Computed values

PBEsol on HSE06 geometries run on 4H-silicon carbide, magnesium–phosphorus complex (Mg_Si–P_C), 4H polytype, charge +1, spin 1, on the quasi-cubic site of C and the quasi-cubic site of Si, about Cs symmetry, nucleus: Si with 4 C at 1.85 to 1.88 Å, 1.85 Å from the atom with the most spin, mean of 2 alike, the lower in isotropic coupling's size of 2 such (remark: the isotropic part lacks core polarization) finished: A_iso(²⁹Si) = 9.17 MHz, anisotropic HF interaction constant b for ²⁹Si (defined by A∥ = a + 2b) = -0.16 MHz
HSE06 run on diamond cubic silicon, platinum–lithium complex (Pt_Si–Li_i), charge -1, spin 1, about Cs symmetry, nucleus: Si with 4 Si at 2.35 to 2.37 Å, 3.72 Å from the atom with the most spin, mean of 2 alike (remark: the ground state is unsure; sensitive to the k-mesh; rough, as it's sensitive to the k-mesh; the isotropic part lacks core polarization) finished: A_iso(²⁹Si) = -17.3 MHz, anisotropic HF interaction constant b for ²⁹Si (defined by A∥ = a + 2b) = -1.76 MHz